an isolated pair of neutral Ne and Ti atoms, lowest electronic state found, classical scattering by the repulsive part of the potential, by centre-of-mass energy | scalar-relativistic LDA (remark: not checked against measurements) | diffusion cross section at 100 eV 2.50 Å² | diffusion cross section at 300 eV 1.35 Å² | diffusion cross section at 1000 eV 0.652 Å² | diffusion cross section at 3000 eV 0.276 Å²
isolated neutral Nb–Au atom pair, energies in the center-of-mass system, classical scattering by the repulsive branch of the lowest state identified | scalar-relativistic MP2 (remark: not checked against measurements) | diffusion cross section at 100 eV 5.13 Å² | diffusion cross section at 300 eV 3.41 Å²